Computed values

compound & space group & case & functional & remark & net magnetic moment of the simulation cell (spin only) [μB] \\
\hline
hafnium monocarbide (HfC) & P63mc & N on the C site (N_C) (4-fold site), 1/16 substitution & DFT-r2SCAN & doubtful & 1 \\